DFT results

Calculations on Sn3Ge5S4Se4 in Pm with rev-vdW-DF2 yield a calculated E_g (direct) of 0.918 eV.